crystal, symmetry, functional, remark, result
SmYS2Cl2, Pmm2, hybrid DFT (HSE06), 4f levels left out, computed smallest direct gap 3.76 eV
triclinic Ba₂O₇V₂, P-1, GW (G0W0@r2SCAN), -, computed smallest direct gap 5.14 eV; Z(VBM) 0.74; quasiparticle renormalization factor Z at the CBM 0.73; bandgap calculated with spin–orbit coupling (SOC) 5.11 eV; computed min. direct gap (incl. SOC) 5.14 eV
tetragonal GeHf₃O₈, I-42m, hybrid DFT (HSE06), -, computed smallest direct gap 6.57 eV; bandgap calculated with spin–orbit coupling (SOC) 6.37 eV; computed min. direct gap (incl. SOC) 6.49 eV
layered perovskite LaNaO₄Ti, -, hybrid DFT (HSE06), -, computed smallest direct gap 4.37 eV; bandgap calculated with spin–orbit coupling (SOC) 4.25 eV
monoclinic CeMnO₄Rb₂, P2/m, hybrid DFT (HSE06), -, computed smallest direct gap 2.91 eV
orthorhombic La₃O₆Sc, Cmc2₁, hybrid DFT (HSE06), -, computed smallest direct gap 5.47 eV; bandgap calculated with spin–orbit coupling (SOC) 5.41 eV
Ba2YInO5, Cmc21, hybrid DFT (HSE06), -, computed smallest direct gap 4.04 eV; bandgap calculated with spin–orbit coupling (SOC) 4.04 eV
monoclinic CrCsSe₃Zn, P2₁/m, hybrid DFT (HSE06), -, computed smallest direct gap 1.75 eV
tetragonal BeIn₂Se₄, I-4, hybrid DFT (HSE06), -, computed smallest direct gap 2.20 eV; bandgap calculated with spin–orbit coupling (SOC) 2.06 eV; computed min. direct gap (incl. SOC) 2.06 eV
CdNpO2(TeO3)2, C2/m, hybrid DFT (HSE06), -, computed smallest direct gap 3.50 eV
C26H22Cu3N8O10, P-1, hybrid DFT (HSE06), -, computed smallest direct gap 2.56 eV
triclinic C₁₆H₂₈CoN₂O₈, P-1, hybrid DFT (HSE06), -, computed smallest direct gap 4.86 eV
monoclinic Cl₉K₂Nb₃, C2/m, hybrid DFT (HSE06), -, computed smallest direct gap 1.56 eV; bandgap calculated with spin–orbit coupling (SOC) 1.52 eV
rhombohedral Cd₄MgS₅, R3m, hybrid DFT (HSE06), -, computed smallest direct gap 2.39 eV; bandgap calculated with spin–orbit coupling (SOC) 2.38 eV
monoclinic Ca₂CoO₆Sc, P2₁/c, hybrid DFT (HSE06), -, computed smallest direct gap 1.78 eV
trigonal P₂Sr₃, P-3m1, hybrid DFT (HSE06), -, computed smallest direct gap 1.82 eV; bandgap calculated with spin–orbit coupling (SOC) 1.36 eV
tetragonal Cu₂MgO₄, I4₁/a, hybrid DFT (HSE06), -, computed smallest direct gap 2.12 eV; bandgap calculated with spin–orbit coupling (SOC) 2.12 eV
CrTi3Se6, R-3, hybrid DFT (HSE06), -, computed smallest direct gap 0.58 eV
triclinic C₁₈H₁₈Bi₂Br₆S₄, P-1, hybrid DFT (HSE06), -, computed smallest direct gap 3.05 eV; bandgap calculated with spin–orbit coupling (SOC) 2.20 eV; computed min. direct gap (incl. SOC) 2.28 eV
RbK2PrV2O8, P-3m1, hybrid DFT (HSE06), 4f levels left out, computed smallest direct gap 5.06 eV
Rb2HgCdBr6, C2/m, r2SCAN+rVV10, -, computed smallest direct gap 1.35 eV; bandgap calculated with spin–orbit coupling (SOC) 1.23 eV
monoclinic In₈S₃Te₁₂, C2/c, r2SCAN+rVV10, -, computed smallest direct gap 1.30 eV; bandgap calculated with spin–orbit coupling (SOC) 1.23 eV
monoclinic Eu₂S₂SiTe₂, P2₁/m, hybrid DFT (HSE06), -, computed smallest direct gap 1.33 eV
Ra2UPuO6, Fm-3m, r2SCAN+U, -, computed smallest direct gap 1.60 eV; bandgap calculated with spin–orbit coupling (SOC) 1.15 eV
monoclinic Cl₆CoScTl, C2, hybrid DFT (HSE06), -, computed smallest direct gap 3.92 eV; bandgap calculated with spin–orbit coupling (SOC) 3.90 eV
Tl2DyGaI6, R3, hybrid DFT (HSE06), 4f levels left out, computed smallest direct gap 3.31 eV; bandgap calculated with spin–orbit coupling (SOC) 3.07 eV; computed min. direct gap (incl. SOC) 3.14 eV
orthorhombic BiBr₅Cs₂, Pnma, r2SCAN+rVV10, -, computed smallest direct gap 3.35 eV; bandgap calculated with spin–orbit coupling (SOC) 2.51 eV
KBe4P3, P4/mmm, hybrid DFT (HSE06), -, computed smallest direct gap 1.65 eV; bandgap calculated with spin–orbit coupling (SOC) 1.30 eV
triclinic FeO₈P₂Sr, P-1, r2SCAN+U, -, computed smallest direct gap 0.26 eV
rhombohedral BrPSrYb, R3m, hybrid DFT (HSE06), -, computed smallest direct gap 1.35 eV; bandgap calculated with spin–orbit coupling (SOC) 0.75 eV; computed min. direct gap (incl. SOC) 0.81 eV
monoclinic AsAuOS, P2₁, DFT (r2SCAN), -, computed smallest direct gap 2.31 eV; bandgap calculated with spin–orbit coupling (SOC) 2.15 eV
UCl3·7H2O, P-1, hybrid DFT (HSE06), -, computed smallest direct gap 2.79 eV